DFT-r2SCAN predicts that ZrV6Sn6 (#191) has an average vanadium spin moment with its induced spin polarisation included of 0.82 μB.
r2SCAN+SOC gives KMg4Bi3 (#123) a spin-orbit-induced spin splitting in the valence band of 0.00 meV, a k-linear spin-splitting coefficient of the valence band of 0.00 eV Å, an energy separation of the spin-split conduction bands of 0.00 meV and a spin-splitting coefficient α for conduction electrons of 0.00 eV Å.
r2SCAN+rVV10 gives Ac2PuTe3 (#71) an E_form of -1.7 eV per atom.
r2SCAN+SOC predicts that RhPSe (#198) has a spin-orbit-induced spin splitting in the valence band of 35 meV and an energy separation of the spin-split conduction bands of 40 meV.
DFT-r2SCAN gives CaNiRuP2 (#119) a worst-axis resistivity scaling figure of merit ρ0 × λ of 24.1 ×10⁻¹⁶ Ω m².
r2SCAN+rVV10 predicts that Na2SrGeI6 (#146) has a mean Bader charge on sodium atoms of 0.86 e, a mean Bader charge on strontium atoms of 1.54 e, a mean Bader charge on germanium atoms of 0.81 e and a mean Bader charge on iodine atoms of -0.68 e.
DFT-r2SCAN gives RaBi2F12 (#1) a calculated lowest direct bandgap of 3.26 eV and a calculated band gap with SOC of 3.26 eV.
r2SCAN+rVV10 predicts that Cs2TlIBr2 (I4/mmm) has a distance between the nearest thallium and bromine atoms of 3.40 angstrom, a distance between the nearest thallium and iodine atoms of 3.55 angstrom and a distance between the nearest cesium and bromine atoms of 3.57 angstrom.
r2SCAN+rVV10 gives Na4Ba3P4 (#71) a mean atoms-in-molecules (AIM) basin volume for Na of 9.4 Å³, a mean atoms-in-molecules (AIM) basin volume for Ba of 29.3 Å³ and a mean atoms-in-molecules (AIM) basin volume for P of 39.3 Å³.
r2SCAN+SOC gives Ba5TaN5 (#57) a spin-orbit-induced spin splitting in the valence band of 0.00 meV, a k-linear spin-splitting coefficient of the valence band of 0.00 eV Å, an energy separation of the spin-split conduction bands of 0.00 meV and a spin-splitting coefficient α for conduction electrons of 0.00 eV Å.
DFT-r2SCAN predicts that RbUO3F (#11) has a fluorine electric field gradient (Vzz) of -3.49 ×10²¹ V/m² and a fluorine electric field gradient (EFG) asymmetry parameter of 0.91.
DFT-HSE06 gives Rb3ThPu2S6 (#12) a calculated lowest direct bandgap of 0.37 eV.